DFT results

Task: estimate the r²SCAN on HSE06 geometries result for a defect pair of Zn at the In position and Zn at the In position in bixbyite In$_{2}$O$_{3}$ (charge -1, spin 1/2, on the In site with 6 O at a mean 2.18 Å and the In site with 6 O at a mean 2.19 Å, about C1 symmetry, nucleus: In with 6 O at 2.13 to 2.25 Å, 2.25 Å from the atom with the most spin) (remark: this charge is never the stable one; the isotropic part lacks core polarization).
Answer: A$_{iso}$(¹¹⁵In) -94.9 MHz and ¹¹⁵In anisotropic HF coupling A$_{aniso}$ (A∥ = A$_{iso}$ + 2A_aniso) -0.38 MHz

Q: What does PBEsol on HSE06 geometries give for a defect pair of Mg at the In position and antisite P on the In sublattice in InP (charge 0, spin 1/2, about C1 symmetry, nucleus: In with 4 P at 2.55 to 2.60 Å, 6.38 Å from the atom with the most spin) (remark: rough, as it's sensitive to the k-mesh; the isotropic part lacks core polarization)?
A: The A$_{iso}$(¹¹⁵In) is 67.4 MHz and the ¹¹⁵In anisotropic HF coupling A$_{aniso}$ (A∥ = A$_{iso}$ + 2A_aniso) is 3.51 MHz.

Q: What does r²SCAN on HSE06 geometries give for W on In's site next to a vacancy of Ga in InGaZnO4 in P2/m (Ga and Zn ordered in rows, charge -1, spin 1/2, on the In site with 6 O at a mean 2.19 Å, about C1 symmetry, nucleus: In with 6 O at 2.13 to 2.31 Å, 3.34 Å from the atom with the most spin) (remark: sensitive to the k-mesh; the isotropic part lacks core polarization)?
A: The A$_{iso}$(¹¹⁵In) is 464 MHz and the ¹¹⁵In anisotropic HF coupling A$_{aniso}$ (A∥ = A$_{iso}$ + 2A_aniso) is 4.98 MHz.

Q: What does HSE06 give for a defect pair of In at the Ga position and a Ga monovacancy in GaN (charge 0, spin 3/2, about Cs symmetry, nucleus: In with 4 N at 2.06 to 2.15 Å, part of the defect, 3.22 Å from the atom with the most spin) (remark: the isotropic part lacks core polarization)?
A: The A$_{iso}$(¹¹⁵In) is -25.1 MHz and the ¹¹⁵In anisotropic HF coupling A$_{aniso}$ (A∥ = A$_{iso}$ + 2A_aniso) is 0.78 MHz.